First-principles data

crystal  symmetry  functional  remark  mixing enthalpy with respect to R3m Ag3NbSe3Te and R3m Ag3SbSe3Te [meV/atom]
Ag6NbSbSe6Te2  R3m  SCAN  doubtful: it includes the strain energy of another functional's geometry  -3.214